Simulation summary

[RPBE + dilute-defect thermodynamics] scandium monosilicide (ScSi) in Cmcm, #63, 0.2 at.% excess Si (remark: the same calculation in r2SCAN missed its lab check on diffusion in compounds): effective activation energy of Sc vacancy diffusion along the c axis at 300 °C (formation + migration) = 2.71 eV, effective activation energy of Si vacancy diffusion along the c axis at 300 °C (formation + migration) = 3.86 eV, effective activation energy for diffusion along c via the Sc antisite-vacancy pair at 300 °C (formation + migration) = 10.41 eV, effective Ea of diffusion by the divacancy mechanism at 300 °C, c direction, sum of formation and migration energies = 4.41 eV, Ea,eff for Sc_i-mediated diffusion along [001] at 300 °C (formation + migration) = 7.67 eV, Ea,eff for Si_i-mediated diffusion along [001] at 300 °C (formation + migration) = 2.99 eV